First-principles data

compound  symmetry  case  method  result  experiment
TcNiSi  Pnma, No. 62  -  r²SCAN  density 8.47 g/cm³; cohesive energy 5.68 eV/atom; states at Fermi level 0.603 per eV per atom  -
Li2CeCl6  P-31m, No. 162  -  r2SCAN+rVV10  volume 23.9 Å³ per atom  -
CsSb2Se4  P-1  -  r²SCAN  formation energy -0.61 eV per atom  -
Sc2Pt2Al  C2/m, No. 12  -  r²SCAN  calculated band gap 0.00 eV  -
La8Ni2Sb5  P1, No. 1  spin polarization neglected  r²SCAN  volume 30.7 Å³ per atom  -
brownmillerite-type Ca2Fe2O5  -  -  r2SCAN+U  formation energy -2.45 eV per atom  formation enthalpy = -2133.8 kJ/mol (298 K)
NaGdRe4O16·4H2O  P-4n2, No. 118  -  r2SCAN+rVV10  calculated least direct gap 4.67 eV  -
Sr2NiIrO6  R-3, No. 148  -  r²SCAN  formation energy -1.93 eV per atom  -
TlUO3  Pm-3m  -  r²SCAN  largest atomic moment 0.92 μB; magnetisation 0.00 T; lead of parallel spins over the best other order -14 meV per magnetic atom  -
LaMg3P3  P63/mmc, No. 194  -  r²SCAN  volume 23.6 Å³ per atom  -
Ta3Ru2Si3  Cmcm, No. 63  -  GGA-PBE  calculated band gap 0.00 eV  -
SrMg2N2  P-3m1  -  diffusion Monte Carlo on cohesion (with LDA's fixed nodes)  cohesive energy by diffusion Monte Carlo 3.72 eV per atom  -
CsAlTiO4  C2/m, No. 12  -  GGA-PBEsol  density 3.51 g/cm³  -
Zr3GeO8  I-42m, No. 121  -  r²SCAN  bulk modulus 219 GPa  -
H2S3Cl3F3  P1  no spin  r2SCAN+D4  formation energy -0.83 eV per atom  -
LaIr2B2  P4/nmm, No. 129  -  r²SCAN  density 11.60 g/cm³; energy above competing phases 286 meV/atom; cohesive energy 6.67 eV/atom; states at Fermi level 0.41 per eV per atom  -